compound & symmetry & theory & result \\
\hline
Mg(NH$_3$)(H$_5$BN)$_2$ & P2$_1$/c, #14 & r2SCAN+rVV10 & average Bader charge of N -1.45 e; average Bader charge of H -0.10 e; average Bader charge of Mg 1.72 e; average Bader charge of B 1.94 e \\
CrPt5Sb & P4/mmm & r2SCAN meta-GGA & average Bader charge of Cr 1.19 e; average Bader charge of Pt -0.43 e; average Bader charge of Sb 0.95 e \\
CrNi$_2$Ru intermetallic & Pmmn, #59 & r2SCAN meta-GGA & average Bader charge of Cr 0.86 e; average Bader charge of Ni -0.23 e; average Bader charge of Ru -0.39 e \\
CaPt6B3 & Cm & r2SCAN meta-GGA & average Bader charge of Ca 1.41 e; average Bader charge of Pt -0.46 e; average Bader charge of B 0.44 e \\
Mg$_8$NiZn$_2$ intermetallic & C2/m, #12 & r2SCAN meta-GGA & average Bader charge of Mg 1.36 e; average Bader charge of Ni -4.50 e; average Bader charge of Zn -3.20 e \\
thallium calcium uranium chloride (TlCaUCl$_6$) & P-31c, #163 & r2SCAN+U & average Bader charge of Tl 0.81 e; average Bader charge of Ca 1.60 e; average Bader charge of U 2.14 e; average Bader charge of Cl -0.76 e \\
sodium scandium protactinium selenide (Na$_2$ScPaSe$_4$) & P2/m, #10 & r2SCAN meta-GGA & average Bader charge of Na 0.86 e; average Bader charge of Sc 1.74 e; average Bader charge of Pa 1.93 e; average Bader charge of Se -1.35 e \\
monoclinic K$_2$SnCl$_6$ & - & r2SCAN+rVV10 & average Bader charge of K 0.88 e; average Bader charge of Sn 2.13 e; average Bader charge of Cl -0.65 e \\
BaZnIn$_4$ intermetallic & Cmcm, #63 & r2SCAN meta-GGA & average Bader charge of Ba 1.16 e; average Bader charge of Zn -0.29 e; average Bader charge of In -0.22 e \\
CaBe$_{13}$ intermetallic & Fm-3c, #226 & r2SCAN meta-GGA & average Bader charge of Ca 1.33 e; average Bader charge of Be -0.10 e \\
strontium calcium iron oxide (Sr$_3$CaFe$_4$O$_{12}$) & Amm2, #38 & r2SCAN+U & average Bader charge of Sr 1.63 e; average Bader charge of Ca 1.64 e; average Bader charge of Fe 1.97 e; average Bader charge of O -1.20 e \\
CaAgBi intermetallic & P6$_3$/mmc, #194 & r2SCAN+rVV10 & average Bader charge of Ca 1.43 e; average Bader charge of Ag -0.41 e; average Bader charge of Bi -1.01 e \\
BaNiIrCu intermetallic & R3m, #160 & r2SCAN meta-GGA & average Bader charge of Ba 1.27 e; average Bader charge of Ni -0.17 e; average Bader charge of Ir -0.98 e; average Bader charge of Cu -0.12 e \\
BaPt$_3$ intermetallic & R-3m, #166 & r2SCAN meta-GGA & average Bader charge of Ba 1.40 e; average Bader charge of Pt -0.47 e \\
Mo2RhB2 & Immm & r2SCAN meta-GGA & average Bader charge of Mo 0.89 e; average Bader charge of Rh -0.65 e; average Bader charge of B -0.56 e \\
Hf4PSe5 & C2/m & r2SCAN meta-GGA & average Bader charge of Hf 1.91 e; average Bader charge of P -2.06 e; average Bader charge of Se -1.11 e \\